Crystal; System; Method; Remark; Result
amorphous InZnO_x (In/Zn = 1/5); Zn atom (bonded to 4 O at 1.96 to 2.02 Å), defect-free, melt-quenched sample 6; HSE06 on r2SCAN geometries; "such values missed their lab check; a learned potential made the glass"; ⁶⁷Zn quadrupolar coupling constant C_Q -13.0 MHz
amorphous InZnO_x (In/Zn = 2/1); Zn atom (bonded to 4 O at 1.94 to 2.03 Å), defect-free, melt-quenched sample 4; DFT-r2SCAN; "such values missed their lab check; a learned potential made the glass"; "⁶⁷Zn quadrupolar coupling constant C_Q 11.0 MHz; asymmetry parameter η of the electric field gradient tensor 0.77"
amorphous GaZnO_x (Ga/Zn = 1/1); "Zn atom (with a share of the trapped electrons; neighbours O at 1.92, 2.04 and 2.14 Å; nearest metal Ga at 2.35 Å; 2.36 Å from the defect) at an O vacancy holding one H (charge -1; as H on metal; the missing O was bonded to 2 Ga and 1 Zn; nearest metals Ga at 1.8 Å, Ga at 1.8 Å, Zn at 2.4 Å, Zn at 3.0 Å and Zn at 3.3 Å)"; HSE06 on r2SCAN geometries; "such values missed their lab check; a learned potential made the glass; metals trap two of the electrons"; "⁶⁷Zn quadrupolar coupling constant C_Q -22.6 MHz; asymmetry parameter η of the electric field gradient tensor 0.75"
amorphous InZnO_x (In/Zn = 1/2); Zn atom (bonded to 4 O at 1.93 to 2.09 Å), defect-free, melt-quenched sample 3; DFT-r2SCAN; "such values missed their lab check; a learned potential made the glass"; "⁶⁷Zn quadrupolar coupling constant C_Q -12.7 MHz; asymmetry parameter η of the electric field gradient tensor 0.40"
amorphous GaZnO_x (Ga/Zn = 1/2); "Zn atom (bonded to 4 O; 3.78 Å from the defect) at an O vacancy holding one H (charge +1; as H on metal; the missing O was bonded to 3 Ga; nearest metals Ga at 1.8 Å, Ga at 1.9 Å, Ga at 2.5 Å, Zn at 3.4 Å and Zn at 3.6 Å)"; LAK on r2SCAN geometries; "such values missed their lab check; a learned potential made the glass; includes a lasting rearrangement of the glass"; ⁶⁷Zn quadrupolar coupling constant C_Q -19.8 MHz
amorphous Ga-Zn oxide (Ga:Zn = 2:1); "Zn atom (neighbours O at 1.83, 1.93 and 1.95 Å; nearest metal Zn at 2.93 Å; 2.17 Å from the defect) at an O vacancy (charge +2; the missing O was bonded to 2 Ga and 1 Zn; nearest metals Zn at 2.2 Å, Ga at 2.9 Å, Ga at 3.4 Å, Ga at 3.4 Å and Zn at 3.4 Å)"; LAK on r2SCAN geometries; "such values missed their lab check; a learned potential made the glass; includes a lasting rearrangement of the glass"; "⁶⁷Zn quadrupolar coupling constant C_Q 54.0 MHz; asymmetry parameter η of the electric field gradient tensor 0.30"
amorphous GaZnO_x (Ga/Zn = 1/5); Zn atom (bonded to 5 O at 2.04 to 2.12 Å), defect-free, melt-quenched sample 5; HSE06 on r2SCAN geometries; "such values missed their lab check; a learned potential made the glass"; ⁶⁷Zn quadrupolar coupling constant C_Q 11.7 MHz
amorphous In-Ga-Zn oxide (In:Ga:Zn = 2:1:3); Zn atom (bonded to 4 O at 1.88 to 2.03 Å), defect-free, quenched sample 4; HSE06 on r2SCAN geometries; "such values missed their lab check; a learned potential made the glass"; ⁶⁷Zn quadrupolar coupling constant C_Q -24.3 MHz